Computed values

(La, Sc) co-substituted perovskite BaTiO3 (1 La on Ba sites and 1 Sc on Ti sites per 8 formula units), one quasi-random cell, stress-free, space group R3m, pseudocubic axes a ≤ b ≤ c; DFT-LDA (remark: not checked against measurements; includes local shifts around the defects); average a-axis polar displacement of titanium atoms 0.075 Å; average polar displacement of Ti along b 0.075 Å; mean Ti polar displacement along the c axis 0.075 Å